DFT results

Q: What does LDA give for orthorhombic Hf<sub>2</sub>ZrCrN<sub>4</sub> (Pmmm) (remark: doubtful: it includes the strain energy of another functional's geometry)?
A: The formation energy per atom is -1.97 eV/atom.

Task: estimate the SG4 result for Pb2SSeSn2Te2 (Pmm2, #25).
Answer: formation energy per atom -0.37 eV/atom